DFT results

| Crystal | Space group | Case | Method | Remark | Result |
|---|---|---|---|---|---|
| (110)-oriented Fr$_3$IrF$_6$ surface | Fm$\bar{3}$m | film thickness 6.8 Å | DFT (PBEsol) | doubtful: the cells may differ in a second way, such as a distortion that only some of them made, so their differences needn't come from the stated change | IP 3.12 eV |
| Ca$_4$Mg$_4$Si$_3$Ge | I4mm | - | r2SCAN meta-GGA | - | CaMgGe–CaMgSi mixing energy (P4/nmm endmembers as reference) -0.036 meV per atom |